HSE06@PBE predicts that the (001) anatase HfO2 surface (13.1-Å-thick slab) has an ionization energy of 7.1 eV.
HSE predicts that the (010) Mg2SnS3 surface [Immm] (11.0-Å-thick slab) has an ionization energy of 4.7 eV.